rearranged form of bare C54-TiSi2(001), after adsorbing 30.6 F per nm², A = 1.57 nm² per surface cell / r2SCAN+rVV10 (remark: a rebuilt layer, which a real surface needn't reach; from a provisional projection) / mean ICOHP before the modification step for the back bonds to silicon that remain intact, at a lifted surface silicon atom bonded to 3 of the added fluorine atoms: -5.66 eV / mean ICOHP of the surviving back bonds to silicon after modification, for a lifted surface silicon atom bonded to 3 of the added fluorine atoms: -6.15 eV